r²SCAN gives TaAu3 (Pmmn) a resistivity × MFP, worst axis of 32.5 ×10⁻¹⁶ Ω m². r2SCAN+U predicts that SrLaTi2O6 (I-42m, No. 121) has a resistivity × MFP, worst axis of 30.1 ×10⁻¹⁶ Ω m² and a spin polarisation of the current of 100 %. r²SCAN predicts that CuIn3 (Pnma) has a resistivity × MFP, worst axis of 17.3 ×10⁻¹⁶ Ω m². r²SCAN predicts that TiIr2Ga2 (Pmmn, No. 59) has a resistivity × MFP, worst axis of 28.1 ×10⁻¹⁶ Ω m². r²SCAN predicts that Ba6Pd2PtAu (R3) has a resistivity × MFP, worst axis of 44.3 ×10⁻¹⁶ Ω m². r²SCAN predicts that Zn4Ga (R-3m) has a resistivity × MFP, worst axis of 9.00 ×10⁻¹⁶ Ω m². r²SCAN predicts that Ti4TaGe3 (I4/mcm, No. 140) has a resistivity × MFP, worst axis of 32.0 ×10⁻¹⁶ Ω m². r²SCAN gives SrPt2ZnGa2 (P-3m1, No. 164) a resistivity × MFP, worst axis of 46.2 ×10⁻¹⁶ Ω m². r²SCAN gives La2Ni3IrGe4 (P4mm, No. 99) a resistivity × MFP, worst axis of 38.3 ×10⁻¹⁶ Ω m². r2SCAN+rVV10 predicts that La6As3P2Te (C2/m) has a resistivity × MFP, worst axis of 53.2 ×10⁻¹⁶ Ω m². r²SCAN gives Mg3Ru2RhSn3 (P-62m, No. 189) a resistivity × MFP, worst axis of 22.5 ×10⁻¹⁶ Ω m². r²SCAN gives LaNbRuGe2 (I-4m2, No. 119) a resistivity × MFP, worst axis of 20.7 ×10⁻¹⁶ Ω m². r2SCAN+rVV10 predicts that Y4NiTe2Se (P2/m, No. 10) has a resistivity × MFP, worst axis of 42.7 ×10⁻¹⁶ Ω m². r²SCAN gives Co2N (Pbcn, No. 60) a resistivity × MFP, worst axis of 22.5 ×10⁻¹⁶ Ω m². r²SCAN gives ordered Zr0.5Ti0.5N (P4/mmm, No. 123) a resistivity × MFP, worst axis of 6.71 ×10⁻¹⁶ Ω m². r2SCAN+rVV10 gives Y4NCl6 (Pbam, No. 55) a resistivity × MFP, worst axis of 443 ×10⁻¹⁶ Ω m² and a spin polarisation of the current of 18 %. r²SCAN predicts that ScTaPd6 (P4/mmm, No. 123) has a resistivity × MFP, worst axis of 64.2 ×10⁻¹⁶ Ω m². r²SCAN predicts that VMoNi6 (Pmm2) has a resistivity × MFP, worst axis of 24.6 ×10⁻¹⁶ Ω m². r²SCAN predicts that Ti5Pt6Al (Cmmm, No. 65) has a resistivity × MFP, worst axis of 16.6 ×10⁻¹⁶ Ω m² and a spin polarisation of the current of 2 %. r²SCAN gives Ti2Ni5Pt (Pbam, No. 55) a resistivity × MFP, worst axis of 49.3 ×10⁻¹⁶ Ω m². r²SCAN gives Ta2Co3Ge (P63/mmc) a resistivity × MFP, worst axis of 20.4 ×10⁻¹⁶ Ω m². r2SCAN+rVV10 gives La6AuSe5 (C2/m) a resistivity × MFP, worst axis of 44.4 ×10⁻¹⁶ Ω m². r2SCAN+rVV10 gives Ba2AgAu3Sb4 (P-4m2) a resistivity × MFP, worst axis of 73.2 ×10⁻¹⁶ Ω m². r2SCAN+rVV10 predicts that Hg3Tl4S2 (C2/m) has a resistivity × MFP, worst axis of 119 ×10⁻¹⁶ Ω m².